Relaxed structures from a DFT study of these cases:
- Hf(NO3)4 adsorbed on a full inhibitor layer of aniline (bound by aniline → C6H6N* + ½ H2; 2.7 per nm²) on bare W(110)
- the reaction Hf(NO3)4 → HfN4O12* (with its ring open) at a full inhibitor layer of aniline (bound by aniline → C6H6N* + ½ H2; 2.7 per nm²) on bare W(110)
- the reaction Hf(NO3)4 → HfN4O12* (with its ring open) at a full inhibitor layer of aniline (bound by aniline → C6H6N* + ½ H2; 2.7 per nm²), less one molecule per cell, on bare W(110)

They can include metastable forms and reference structures, such as a clean host or a free molecule. Learned potentials proposed many of the starting structures, and made any amorphous part.

A slab (C18H18HfN7O12W84), relaxed in r2SCAN+rVV10 with the first 42 atoms held:
140
Lattice="12.9382 0 0 -5.9863 11.47 0 0 0 27.5" pbc="T T F"
W 3.862 0.273 6
W 11.586 0.819 6
W 6.373 1.365 6
W 1.159 1.912 6
W 8.883 2.458 6
W 3.669 3.004 6
W -1.545 3.55 6
W 6.179 4.096 6
W 0.965 4.643 6
W 8.69 5.189 6
W 3.476 5.735 6
W -1.738 6.281 6
W 5.986 6.827 6
W 0.772 7.374 6
W 8.497 7.92 6
W 3.283 8.466 6
W -1.931 9.012 6
W 5.793 9.558 6
W 0.579 10.104 6
W -4.635 10.651 6
W 3.09 11.197 6
W 0 0 8.235
W 7.724 0.546 8.235
W 2.51 1.092 8.235
W 10.235 1.639 8.235
W 5.021 2.185 8.235
W -0.193 2.731 8.235
W 7.531 3.277 8.235
W 2.317 3.823 8.235
W 10.042 4.37 8.235
W 4.828 4.916 8.235
W -0.386 5.462 8.235
W 7.338 6.008 8.235
W 2.124 6.554 8.235
W -3.09 7.101 8.235
W 4.635 7.647 8.235
W -0.579 8.193 8.235
W 7.145 8.739 8.235
W 1.931 9.285 8.235
W -3.283 9.832 8.235
W 4.441 10.378 8.235
W -0.772 10.924 8.235
W 11.604 0.82 10.426
W -1.557 3.544 10.441
W 3.282 8.453 10.444
W 0.594 10.097 10.448
W 3.128 11.193 10.426
W 3.879 0.261 10.452
W 6.362 1.385 10.467
W 1.163 1.921 10.481
W 8.877 2.458 10.491
W 3.651 3.014 10.488
W 6.191 4.084 10.458
W 0.964 4.645 10.481
W 8.682 5.183 10.474
W 3.452 5.73 10.499
W -1.745 6.302 10.473
W 5.992 6.832 10.493
W 0.766 7.382 10.454
W 8.499 7.938 10.508
W -1.911 9.01 10.495
W 5.808 9.551 10.491
W -4.62 10.645 10.468
W 4.428 10.407 12.549
W 7.865 0.535 12.595
W -0.156 2.768 12.608
W 10.026 4.382 12.574
W -0.455 5.484 12.64
W 7.236 6.079 12.646
W -0.004 0.034 12.653
W 2.619 1.05 12.668
W 5.043 2.206 12.679
W 4.857 4.862 12.684
W 2.049 6.557 12.656
W -3.164 7.033 12.743
W 4.513 7.674 12.698
W -0.63 8.264 12.705
W 1.894 9.274 12.665
W -3.301 9.828 12.726
W -0.658 11.015 12.694
W 10.35 1.615 12.782
W 7.506 3.265 12.776
W 7.136 8.774 12.778
W 2.246 3.841 12.854
O -2.254 8.398 13.881
O 8.9 3.884 14.188
N 6.254 2.228 14.399
N 0.975 2.776 14.405
N 2.447 5.395 14.408
C 6.573 0.829 14.554
C 1.155 1.355 14.575
O 10.436 1.781 14.628
C 3.757 5.937 14.593
C 7.969 0.534 14.744
C 6.203 5.621 14.656
C 6.383 7.108 14.708
C 2.377 10.601 14.704
C 2.488 0.861 14.841
C 4.86 5.028 14.819
O -0.942 5.322 14.817
O 9.419 6.32 14.847
C 1.403 9.546 14.849
C -0.01 9.938 14.822
C -4.48 9.958 14.796
C -3.344 10.875 14.779
C 0.035 0.497 14.864
C 3.906 7.325 14.931
C 7.145 10.56 14.876
C -0.412 11.316 14.877
C 5.182 7.895 14.966
H 3.391 10.406 15.068
H 0.544 3.224 15.215
H 6.976 5.06 15.175
H 1.831 5.499 15.213
H 12.078 0.923 15.275
H 8.548 1.248 15.303
H 6.141 2.728 15.28
H 7.246 7.428 15.298
H 3.06 7.867 15.317
H -0.692 9.219 15.269
H -2.498 10.45 15.294
H 4.714 0.177 15.431
H -4.299 9.051 15.36
H 6.363 10.02 15.379
H 3.127 1.465 15.476
H 4.702 4.196 15.497
H 1.621 8.714 15.506
H 5.27 8.847 15.461
N -0.648 5.955 15.917
N 9.052 7.021 15.92
N 10.401 2.199 15.965
Hf 9.885 4.343 15.981
O 0.299 6.713 16.002
O -1.486 3.083 16.146
O 7.885 3.609 16.694
O -1.447 5.713 16.864
O 8.94 6.237 16.888
N 8.255 3.528 17.931
O 9.481 3.866 18.099
O 7.532 3.171 18.811

A slab (C18H18HfN7O12W84), relaxed in r2SCAN+rVV10 with the first 42 atoms held:
140
Lattice="12.9382 0 0 -5.9863 11.47 0 0 0 27.5" pbc="T T F"
W 3.862 0.273 6
W 11.586 0.819 6
W 6.373 1.365 6
W 1.159 1.912 6
W 8.883 2.458 6
W 3.669 3.004 6
W -1.545 3.55 6
W 6.179 4.096 6
W 0.965 4.643 6
W 8.69 5.189 6
W 3.476 5.735 6
W -1.738 6.281 6
W 5.986 6.827 6
W 0.772 7.374 6
W 8.497 7.92 6
W 3.283 8.466 6
W -1.931 9.012 6
W 5.793 9.558 6
W 0.579 10.104 6
W -4.635 10.651 6
W 3.09 11.197 6
W 0 0 8.235
W 7.724 0.546 8.235
W 2.51 1.092 8.235
W 10.235 1.639 8.235
W 5.021 2.185 8.235
W -0.193 2.731 8.235
W 7.531 3.277 8.235
W 2.317 3.823 8.235
W 10.042 4.37 8.235
W 4.828 4.916 8.235
W -0.386 5.462 8.235
W 7.338 6.008 8.235
W 2.124 6.554 8.235
W -3.09 7.101 8.235
W 4.635 7.647 8.235
W -0.579 8.193 8.235
W 7.145 8.739 8.235
W 1.931 9.285 8.235
W -3.283 9.832 8.235
W 4.441 10.378 8.235
W -0.772 10.924 8.235
W 3.872 0.27 10.442
W 0.763 7.403 10.429
W 3.286 8.447 10.443
W 0.589 10.103 10.431
W 3.114 11.171 10.421
W 11.596 0.838 10.458
W 6.355 1.364 10.465
W 1.153 1.905 10.52
W 8.888 2.473 10.488
W 3.644 3.007 10.479
W -1.549 3.554 10.463
W 6.208 4.081 10.467
W 0.963 4.638 10.506
W 8.698 5.183 10.501
W 3.463 5.739 10.483
W -1.757 6.29 10.481
W 5.992 6.81 10.473
W 8.474 7.923 10.461
W -1.929 9.02 10.472
W 5.801 9.554 10.507
W -4.629 10.651 10.492
W 7.835 0.512 12.6
W 10.223 1.638 12.589
W 4.858 4.855 12.636
W -0.397 5.577 12.579
W -0.598 8.251 12.632
W -3.294 9.809 12.641
W 4.408 10.401 12.581
W 2.627 1.049 12.698
W 5.027 2.151 12.662
W -0.189 2.754 12.718
W 7.513 3.239 12.725
W 7.309 6.008 12.699
W 2.06 6.558 12.661
W -3.08 7.182 12.709
W 4.613 7.623 12.707
W 7.094 8.743 12.664
W 1.931 9.238 12.661
W -0.689 10.932 12.699
W 12.815 0.039 12.821
W 2.313 3.872 12.821
W 9.988 4.296 12.768
O -1.121 4.244 13.831
N 6.243 2.107 14.387
N 1.14 3.01 14.412
N 2.594 5.539 14.403
C 6.579 0.703 14.559
C 3.958 5.958 14.587
N -3.276 6.503 14.575
C -5.046 10.304 14.622
C -3.68 10.939 14.615
C 1.128 1.621 14.681
C 0.04 9.758 14.721
C 2.417 10.498 14.725
C 7.994 0.432 14.768
C 2.381 0.925 14.84
C 4.895 4.874 14.811
C 6.302 5.238 14.832
C 1.47 9.422 14.843
C -0.419 11.146 14.839
O 9.723 5.13 14.866
C 6.711 6.602 14.897
C 4.308 7.329 14.9
C 5.7 7.654 14.886
C -0.138 1.012 14.995
H 7.905 9.274 14.99
H -0.638 9.007 15.144
H 3.434 10.307 15.085
C 6.735 11.075 15.054
H 0.741 3.576 15.159
H 6.996 4.503 15.216
H -2.922 10.363 15.154
H 8.583 1.156 15.323
H 11.986 1.639 15.346
H 6.051 2.588 15.267
H 2.043 5.496 15.259
H 4.539 4.017 15.373
H 7.616 6.834 15.441
H 3.584 7.987 15.359
H 5.972 8.59 15.356
H 3.117 1.354 15.511
H 1.716 8.559 15.452
H 5.887 10.587 15.517
H -1.268 11.396 15.463
O -3.404 7.089 15.781
O -1.237 4.075 16.832
O 0.802 4.866 16.792
O 9.076 3.356 16.915
N -0.391 5.039 16.858
O -0.935 6.199 16.93
Hf 9.937 5.408 16.953
N 7.917 3.731 17.336
O 6.978 2.996 17.435
O 7.863 4.995 17.591
O -3.29 6.993 18.436
O -2.594 5.071 19.107
N -2.937 6.27 19.45
O -2.926 6.665 20.569

A slab (C18H18HfN7O12W84), relaxed in r2SCAN+rVV10 with the first 42 atoms held:
140
Lattice="12.9382 0 0 -5.9863 11.47 0 0 0 27.5" pbc="T T F"
W 3.862 0.273 6
W 11.586 0.819 6
W 6.373 1.365 6
W 1.159 1.912 6
W 8.883 2.458 6
W 3.669 3.004 6
W -1.545 3.55 6
W 6.179 4.096 6
W 0.965 4.643 6
W 8.69 5.189 6
W 3.476 5.735 6
W -1.738 6.281 6
W 5.986 6.827 6
W 0.772 7.374 6
W 8.497 7.92 6
W 3.283 8.466 6
W -1.931 9.012 6
W 5.793 9.558 6
W 0.579 10.104 6
W -4.635 10.651 6
W 3.09 11.197 6
W 0 0 8.235
W 7.724 0.546 8.235
W 2.51 1.092 8.235
W 10.235 1.639 8.235
W 5.021 2.185 8.235
W -0.193 2.731 8.235
W 7.531 3.277 8.235
W 2.317 3.823 8.235
W 10.042 4.37 8.235
W 4.828 4.916 8.235
W -0.386 5.462 8.235
W 7.338 6.008 8.235
W 2.124 6.554 8.235
W -3.09 7.101 8.235
W 4.635 7.647 8.235
W -0.579 8.193 8.235
W 7.145 8.739 8.235
W 1.931 9.285 8.235
W -3.283 9.832 8.235
W 4.441 10.378 8.235
W -0.772 10.924 8.235
W 3.876 0.275 10.44
W -1.551 3.541 10.43
W 3.282 8.445 10.444
W 0.582 10.104 10.435
W 3.118 11.173 10.419
W 11.598 0.84 10.459
W 6.361 1.368 10.466
W 1.158 1.916 10.519
W 8.898 2.485 10.493
W 3.645 3.015 10.477
W 6.209 4.085 10.467
W 0.971 4.648 10.514
W 8.705 5.206 10.497
W 3.462 5.746 10.488
W -1.752 6.266 10.49
W 5.988 6.819 10.461
W 0.755 7.399 10.459
W 8.472 7.924 10.455
W -1.935 9.016 10.475
W 5.801 9.55 10.511
W -4.622 10.664 10.488
W 7.858 0.523 12.597
W 10.278 1.677 12.579
W 4.846 4.868 12.627
W -0.453 5.411 12.575
W 7.114 8.762 12.646
W 1.976 9.31 12.645
W -3.269 9.85 12.607
W 4.421 10.392 12.585
W 2.637 1.066 12.7
W 5.025 2.167 12.655
W -0.169 2.767 12.679
W 7.495 3.277 12.696
W 7.289 6.002 12.682
W 2.061 6.613 12.714
W 4.623 7.611 12.725
W -0.559 8.248 12.68
W -0.679 10.919 12.706
W 12.814 0.01 12.811
W 2.286 3.88 12.847
W -3.106 7.161 12.789
W 10.021 4.316 12.897
O 0.26 6.767 13.854
N 6.292 2.124 14.351
N 1.031 3.071 14.446
N 2.67 5.511 14.41
C 6.632 0.727 14.548
C 4.039 5.921 14.607
N -2.919 6.991 14.566
C -5.053 10.336 14.604
C -3.707 11.014 14.576
C 1.046 1.672 14.672
C 2.457 10.514 14.714
C 8.046 0.454 14.766
C 2.324 1 14.821
O 9.78 4.287 14.772
C 4.973 4.836 14.814
C 1.499 9.445 14.841
C 0.072 9.801 14.781
C 6.389 5.173 14.856
C 6.826 6.523 14.917
C 4.417 7.294 14.906
C 5.826 7.593 14.871
C -0.373 11.187 14.853
C -0.191 1.018 14.988
H 7.929 9.304 14.962
C 6.716 11.079 15.046
H 3.472 10.312 15.075
H -2.92 10.459 15.095
H 6.131 2.628 15.223
H 0.638 3.629 15.202
H 7.072 4.428 15.248
H 2.084 5.554 15.247
H -0.604 9.074 15.235
H 8.646 1.169 15.323
H 11.903 1.607 15.324
H 4.6 3.96 15.335
H 6.105 8.528 15.341
H 7.766 6.737 15.411
H 3.725 7.953 15.414
H 1.754 8.563 15.419
H 3.028 1.418 15.534
H 5.881 10.576 15.515
H -1.226 11.459 15.463
O -2.83 6.711 15.794
O -0.599 4.688 16.233
O 10.487 2.535 16.627
Hf 10.182 4.755 16.632
N -0.243 5.63 17.07
O 0.891 6.021 17.125
O 8.186 3.93 17.164
O -1.199 6.066 17.763
N 10.764 2.44 17.887
N 7.856 4.927 17.925
O 8.791 5.806 18.014
O 11.01 1.404 18.426
O 10.745 3.576 18.483
O 6.796 5.02 18.459
